First-principles data

According to HSE06-D3(BJ) on r2SCAN+rVV10 geometries, the SnS2 monolayer supported on a polar α-In2Se3-like Ga2Se3 monolayer (1×1-on-1×1 interface, polar layer strained to the common lattice, its dipole toward SnS2 relative to its dipole pointing away) (remark: not checked against measurements; rough, as the gap is nearly or fully closed) has a change in the electrostatic potential step (vacuum above minus below) of 2.818 V.